First-principles data

r2SCAN+rVV10 with HSE06 band edges run on tellurantimony (antimony tritelluride), interstitial W atom (W_i), under the most favourable growth conditions for the dopant, Δμ_W = 0 eV relative to the elemental phase (remark: an unsure finite-size correction; a lower state may be missing; not checked against measurements) finished: energy of formation for net charge +4 with the electron chemical potential at the VBM = 2.89 eV, energy of formation for net charge +2 with the electron chemical potential at the VBM = 2.64 eV, formation energy with the Fermi level at midgap = 3.07 eV
rev-vdW-DF2 run on adsorbed Al(CH3)3 on Mo(110) (remark: this method missed its lab check; some starts fell apart, so it may be short-lived) finished: energy of adsorption (negative = exothermic) = -1.86 eV, formation energy (reference species: Al(s), CH4(g), H2(g)) = 0.15 eV
PBE0-D3(BJ)//ωB97X-D3(BJ) run on the gas-phase dissociation Fe(OAc)2 → Fe(OAc) + OAc (remark: not checked against measurements; a ground state's spin is unsure) finished: 0 K bond dissociation energy = 4.67 eV
binary-encounter-Bethe (BEB) theory on Hartree-Fock orbitals with an ωB97M-V threshold run on gaseous W(NtBu)2(NMe2)2, name: bis(tert-butylimido)bis(dimethylamido)tungsten (BTBMW) (remark: not checked against measurements; Hartree-Fock's electronic state may differ from DFT's) finished: peak value of the total electron ionisation cross-section Q_ion = 44.8 Å², electron impact energy at maximum σ_ion = 76 eV
rev-vdW-DF2 run on reaction AlH(CH3)2* → Al(CH3)2* + H* on Al-terminated θ-CuAl2(001) precovered with 2.2 acac per nm², 1.83 nm² cell, acac: acetylacetonate (remark: this method missed its lab check on clean surfaces' barriers; the surface itself rearranges; the layer has a lower arrangement that the search missed; counts from the reactant's rearranged layer) finished: activation energy of the reverse reaction from the separately adsorbed products = 0.46 eV
HSE06 run on HfO2/nitrided-SiO2 gate stack on Si(001), O atom (bonded to 2 Si at 1.62 to 1.63 Å with an angle of 123°; 2.1 Å into the amorphous SiO2 from the Si/SiO2 interface at the channel's upper face) in a stack (remark: one small model of the interface) finished: ground-state IAO charge of O = -0.93 e
B2GP-PLYP-D3(BJ)//ωB97X-D3(BJ) run on the gas-phase dissociative ionization e⁻ + ZrHF → ZrF + H⁺ + 2 e⁻ (remark: not checked against measurements; a ground state's spin is unsure; spin-contaminated) finished: reaction threshold energy from thermochemistry at 0 K = 16.48 eV
B2GP-PLYP-D3(BJ)//ωB97X-D3(BJ) run on fragmentation of gaseous WCl3(NH2) into WCl3 and NH2⁻ upon electron capture (remark: not checked against measurements) finished: reaction threshold energy from thermochemistry at 0 K = 3.02 eV
HSE06 on r2SCAN geometries run on amorphous 2:1:2 indium-gallium-zinc oxide, O atom (bonded to 1 In, 1 Ga and 1 Zn; 2.77 Å from the defect) at an O vacancy (charge 0; the missing O was bonded to 2 In, 1 Ga and 1 Zn; nearest metals Zn at 1.5 Å, In at 1.9 Å, Ga at 2.5 Å, In at 2.6 Å and Zn at 3.1 Å) (remark: such values missed their lab check; a learned potential made the glass) finished: ¹⁷O QCC (C_Q) = 5.17 MHz
rev-vdW-DF2 run on the reaction (Cp)* → cyclo[CCHCHCHCH]* + H* on Si-terminated NiSi2(111) finished: C-H separation at the saddle point for the dissociating bond = 1.75 Å, abs(ν_imag) at the TS, rigid slab = 822 cm-1, q_Bader(ads) at the TS = -1.61 e, ΔZPE‡ (forward) = -0.17 eV
r2SCAN run on cubic Si (elemental silicon) [Fd-3m], Ti dopant on the Si lattice site at the Shockley partial with 30° between its line and Burgers vector, Burgers vector 1/6⟨112⟩, line along ⟨110⟩, glide plane (111), core structure: glide set, with its core atoms paired along the line, one defect per 15.4 Å of line finished: Ti nearest-neighbour distance at the dislocation core (q = 0) = 2.45 Å, Loewdin partial charge of the titanium atom at the dislocation core, for overall defect charge 0 = 0.70 e, distance r from the core center, most stable site, charge state 0 = 1.3 Å, excess Voronoi volume of its most stable site in the clean dislocation core, for charge state 0 = 1.1 %
ωB97M-V//ωB97X-D3(BJ) run on gaseous SeF4, name: selenium tetrafluoride finished: Se 4p character of the excess-electron orbital in the relaxed anion = 56 %, F 2p character of the excess-electron orbital in the relaxed anion = 38 %, rms radius of the anion orbital holding the extra electron after geometry relaxation = 1.6 Å
r2SCAN-D4//PBE0-D3(BJ) run on gas-phase reaction TiCp(OMe)3 + NH3 → TiCp(NH2)(OMe)2 + MeOH (remark: not checked against measurements) finished: enthalpy change of the reaction at 298 K = 68.3 kJ mol⁻¹
r2SCAN+rVV10 run on Si2N2O in non-crystalline form, reaction Si-O + HCl → Si-Cl + H-O of one molecule with one Si-O bond, after reaction at a typical Si–O bond with length 1.6 Å and Si–O–Si angle 145°, attacked Si initially having 3 O and 1 N neighbors, leaving O having 2 Si (remark: a learned potential made the glass; other bonds change too; the attacked bond doesn't fully break) finished: Bader charge on the attacked Si atom = 3.18 e, Bader charge q(O) of the leaving atom = -1.51 e, Bader charge q of the Cl from the incoming molecule = -0.78 e, Bader charge of the transferred hydrogen = 0.65 e
r2SCAN with HSE06 band edges run on wurtzite aluminium nitride, interstitial C atom (C_i) (remark: a lower state may be missing; an unsure finite-size correction; the host's gap may be too narrow) finished: (+4/+2) thermodynamic transition level above the valence band edge = 0.65 eV, (+4/+2) thermodynamic transition level below the conduction band edge = 4.95 eV
HISS run on V_O–F complex near the a-Al2O3/a-InGaZnO4 interface, within non-crystalline InGaZnO4, 2.5 Å from interface no. 2 (remark: one site in one model; not checked against measurements) finished: detachment energy of fluorine as a free atom when the Fermi level lies at the conduction band edge of amorphous InGaZnO4 = 4.18 eV